Calculated properties

According to PBEsol, Sc2O3 (C2/m) has an average Sc-site bond length (first coordination sphere) of 2.098 angstrom.